alpha-As2Te3 (space group C2/m) / r²SCAN / elastic constant C66 5.4 GPa
Re2P (space group Pnma) / r²SCAN / elastic constant C66 190 GPa